First-principles data

1. GaAl2AsSb2 in P3m1, (11-20) surface, 8.6 Å film: DFT-PBE mean nearest-neighbour distance 2.572 angstrom, geometric slab thickness excluding atomic radii 7.280 angstrom, shortest interatomic distance d_min 2.448 angstrom
2. Bi2Sb2SeTe2S3, freestanding sheet: DFT (LDA) calculated bandgap 0.39 eV
3. indium gallium sulfide InGaS2 in P6_3mc, freestanding sheet, layer number N = 1: r2SCAN+D3(BJ) formation enthalpy -0.71 eV atom⁻¹
4. hcp Hf in P6_3/mmc, (0001) face, film thickness 7.6 Å: WC workfunction 4.35 eV [experiment: Hf (hcp, P63/mmc): work function = 3.9 eV (photoemission)]